{"formula": "Ba1 Ca1 O6 Sn2", "sg": "P4/mmm, tetragonal", "case": "-2.4% biaxial strain in the (001) plane", "xc": "LDA", "remark": "doubtful", "strain energy per atom [meV per atom]": 19.86}
{"formula": "Ga6 S1 Se2 Te3", "case": "nanosheet, +2% biaxial strain in its plane", "xc": "MACE-MPA-0 (machine-learned potential)", "strain energy per atom [meV per atom]": 4.881, "average in-plane stress (tensile positive) [N/m]": 0.978}